Simulation summary

With r2SCAN, we obtain for Pd8Ge2P [C2/m] a resistivity–mean free path product along the worst axis of 24.0 ×10⁻¹⁶ Ω m².
With r²SCAN+rVV10, we obtain for La₆GeBi₂Te₃ [C2/m] a resistivity–mean free path product along the worst axis of 32.1 ×10⁻¹⁶ Ω m².
Calculations on Sc₂PtSe [Cmcm] with r2SCAN yield a resistivity–mean free path product along the worst axis of 58.8 ×10⁻¹⁶ Ω m².
With r2SCAN, we obtain for Hf3Zr3FeAl2 [P-62m] a resistivity–mean free path product along the worst axis of 36.0 ×10⁻¹⁶ Ω m².
Calculations on NiAuBi₃ [C2/m] with r2SCAN yield a resistivity–mean free path product along the worst axis of 29.0 ×10⁻¹⁶ Ω m².
Calculations on PuRhIrGe2 [I-4m2] with r2SCAN yield a resistivity–mean free path product along the worst axis of 28.0 ×10⁻¹⁶ Ω m² and a spin polarization P of the electric current of -65 %.
Calculations on Pd₆CuZn₃ [P2₁/m] with r2SCAN yield a resistivity–mean free path product along the worst axis of 22.7 ×10⁻¹⁶ Ω m².
Calculations on Y₈CAs₃Se₄ [R-3m] with r2SCAN yield a resistivity–mean free path product along the worst axis of 25.3 ×10⁻¹⁶ Ω m².
Calculations on MgPdGa₅ [P4/mmm] with r2SCAN yield a resistivity–mean free path product along the worst axis of 11.3 ×10⁻¹⁶ Ω m².
Calculations on BaPdGaAl [R3m] with r2SCAN yield a resistivity–mean free path product along the worst axis of 31.2 ×10⁻¹⁶ Ω m² and a spin polarization P of the electric current of 5 %.
Calculations on CaCuGa₅ [P4/mmm] with r2SCAN yield a resistivity–mean free path product along the worst axis of 14.7 ×10⁻¹⁶ Ω m².
With r2SCAN, we obtain for Na₃Mn₂ScSe₆ [C2/m] a resistivity–mean free path product along the worst axis of 104 ×10⁻¹⁶ Ω m² and a spin polarization P of the electric current of 100 %.